Simulation summary

Within r2SCAN, Y4PS3 [I4/mmm] is found to have a L* of 72, a color coordinate a* of 26, a color parameter b* of 64 and a chroma in the CIE L*a*b* colour space of 69.
Ir2Ru3W3 [Pmmm] was studied in r2SCAN, where its L* equals 84, its color coordinate a* equals -1, its color parameter b* equals 0.00 and its chroma in the CIE L*a*b* colour space equals 1.
AlGaIrRu [Pmmm] was studied in r2SCAN, where its L* equals 67, its color coordinate a* equals -3, its color parameter b* equals -4 and its chroma in the CIE L*a*b* colour space equals 6.
Ru2HfSc [P4/mmm] was studied in r2SCAN, where its L* equals 74, its color coordinate a* equals 0.00, its color parameter b* equals 4 and its chroma in the CIE L*a*b* colour space equals 4.
Ce2PO2 [P-3m1] was studied in r2SCAN, where its L* equals 67, its color coordinate a* equals -8, its color parameter b* equals 3 and its chroma in the CIE L*a*b* colour space equals 8.
Within r2SCAN, ZrNiSb [Pnma] is found to have a L* of 75, a color coordinate a* of 0.00, a color parameter b* of 3 and a chroma in the CIE L*a*b* colour space of 3.
Within r2SCAN, CaMg2Ag [Cmcm] is found to have a L* of 86, a color coordinate a* of 0.00, a color parameter b* of -7 and a chroma in the CIE L*a*b* colour space of 7.
Within r2SCAN, Ni2Zr2Hf [P4/mbm] is found to have a L* of 80, a color coordinate a* of -1, a color parameter b* of 6 and a chroma in the CIE L*a*b* colour space of 6.
PtCa2Si2 [P4/mbm] was studied in r2SCAN, where its L* equals 69, its color coordinate a* equals 1, its color parameter b* equals -3 and its chroma in the CIE L*a*b* colour space equals 4.
Cu4RhCa [F-43m] was studied in r2SCAN, where its L* equals 82, its color coordinate a* equals 3, its color parameter b* equals -6 and its chroma in the CIE L*a*b* colour space equals 7.
LuNiAl2 [Cmcm] was studied in r2SCAN, where its L* equals 79, its color coordinate a* equals 3, its color parameter b* equals 0.00 and its chroma in the CIE L*a*b* colour space equals 3.
SrPd2Ag [R-3m] was studied in r2SCAN, where its L* equals 80, its color coordinate a* equals 1, its color parameter b* equals 4 and its chroma in the CIE L*a*b* colour space equals 4.
SnCuDy [P6_3mc] was studied in r2SCAN, where its L* equals 80, its color coordinate a* equals -1, its color parameter b* equals 8 and its chroma in the CIE L*a*b* colour space equals 8.
Within r2SCAN, SnZn2Rh4Mg [P4/mmm] is found to have a L* of 78, a color coordinate a* of -2, a color parameter b* of 1 and a chroma in the CIE L*a*b* colour space of 2.
Within r2SCAN, Ga6CoCa [P4/mmm] is found to have a L* of 80, a color coordinate a* of -2, a color parameter b* of 2 and a chroma in the CIE L*a*b* colour space of 3.
Within r2SCAN, NbCr2B4 [Immm] is found to have a L* of 78, a color coordinate a* of -1, a color parameter b* of 6 and a chroma in the CIE L*a*b* colour space of 6.
Within r2SCAN, PdCo2Ti5Zr2 [P4/mbm] is found to have a L* of 79, a color coordinate a* of 1, a color parameter b* of 2 and a chroma in the CIE L*a*b* colour space of 2.
Within r2SCAN, ZnRhRuY2 [Imm2] is found to have a L* of 75, a color coordinate a* of 6, a color parameter b* of -2 and a chroma in the CIE L*a*b* colour space of 6.
PdSbAs2 [C2/m] was studied in r2SCAN, where its L* equals 81, its color coordinate a* equals 0.00, its color parameter b* equals -3 and its chroma in the CIE L*a*b* colour space equals 3.
Within r2SCAN, PdNiMg2Ge2 [Ibam] is found to have a L* of 75, a color coordinate a* of -3, a color parameter b* of 15 and a chroma in the CIE L*a*b* colour space of 15.
Within r2SCAN, Mo6Nb5Sc [Immm] is found to have a L* of 79, a color coordinate a* of 2, a color parameter b* of 1 and a chroma in the CIE L*a*b* colour space of 2.
L12 CuPt3 [Pm-3m] was studied in r2SCAN, where its L* equals 89, its color coordinate a* equals -2, its color parameter b* equals 5 and its chroma in the CIE L*a*b* colour space equals 5.
Within r2SCAN, YPd5Au2 [I4/mmm] is found to have a L* of 79, a color coordinate a* of 2, a color parameter b* of 3 and a chroma in the CIE L*a*b* colour space of 4.
AgZn8Ga5 [I-4] was studied in r2SCAN, where its L* equals 91, its color coordinate a* equals 0.00, its color parameter b* equals 0.00 and its chroma in the CIE L*a*b* colour space equals 0.00.